Formula, Functional, Remark, Result
Ni₆₁Ta₂₉Si₁₀ metallic glass, r²SCAN, a learned potential made the glass; this method failed its lab check, κ_total(600 K) 8.92 W/mK
amorphous Al59P23Si18 oxide, r2SCAN+rVV10, a learned potential made the glass, mass density ρm 2.734 g/cc; modulus of elasticity 95.466 GPa; average cation coordination 4.280; average bond length 1.708 Å; ΔEf -2.956 eV per atom